Simulation summary

At the r2SCAN level, Al1 Cd1 Li2 [F-43m] shows an absolute reflectance anisotropy between polarizations at 250 nm of 0 points.